Computed values

compound, symmetry, theory, remark, atomic volume [Å^3/atom]
CuSSe, Pmn2_1, PET-OMAD-S (machine-learned potential), -, 17.3
ilmenite O3SnZn, -, PBE+D3(BJ), -, 11.7
Li3Au2F5, Immm, PET-MAD-S 1.6 (machine-learned potential), doubtful: it relaxed to a cell whose proportions differ from the given one's by over 8%, 10.4
CeIr2P2, P4/nmm, PBEsol, -, 16.1